Calculated properties

Ga4Sb3As (P-43m) | TPSS (remark: doubtful: it includes the strain energy of another functional's geometry) | energy of mixing from GaAs and GaSb in the F-43m structure 20.80 meV/atom
CuAu-ordered Ga₂SbAs | DFT (PBE) (remark: doubtful: it includes the strain energy of another functional's geometry) | energy of mixing from GaAs and GaSb in the F-43m structure 27.64 meV/atom